Simulation summary

formula  symmetry  functional  net magnetization [μ_B/atom]
Ge1 Mn1 Os1  C2/m, no. 12  r2SCAN meta-GGA  0.00